First-principles data

Q: What does r2SCAN+rVV10 give for C14H28Li4O20 (space group P-1, No. 2)?
A: The avg. Bader charge (Li) is 0.90 e, the avg. Bader charge (H) is 0.56 e, the avg. Bader charge (C) is 0.48 e and the avg. Bader charge (O) is -1.30 e.

Task: estimate the r2SCAN meta-GGA result for Ag6GeF12 (space group R-3).
Answer: compression modulus 62 GPa

Task: estimate the r2SCAN+rVV10 result for BaAg2SnSeS3 (space group P1).
Answer: [011]-direction electron mass 0.22 m₀, [101]-direction electron mass 0.31 m₀ and [110]-direction electron mass 0.47 m₀

Task: estimate the r2SCAN meta-GGA result for In3Au4Ca2 (space group Cmce, No. 64).
Answer: nearest-neighbour Au–In distance 2.72 Å and nearest-neighbour Ca–Au distance 3.14 Å